Computed values

alpha-SnO, F_O-Na_Sn pair, charge 0, atom: Na with 1 F at 2.22 Å and 3 O at 2.27 to 2.35 Å, part of the defect by r2SCAN ΔSCF (remark: such values missed their lab check, which had only other elements) → Na 1s core-level binding energy shift relative to substitutional Na on the Sn site in charge state -1 0.38 eV, initial-state Na 1s binding-energy shift with respect to the Na_Sn defect with charge -1 0.34 eV, final-state contribution to the Na 1s core-level shift relative to Na on the Sn site in charge state -1 0.04 eV
Cu2O (Pn-3m), Na on Cu's site next to interstitial H, charge +1, atom: Na with 4 O at 2.16 to 2.33 Å, 1 H at 2.21 Å and 2 Cu at 2.59 to 2.76 Å, part of the defect by PBEsol ΔSCF on r2SCAN geometries (remark: such values missed their lab check, which had only other elements) → Na 1s core-level binding energy shift relative to substitutional Na on the Cu site in charge state 0 0.69 eV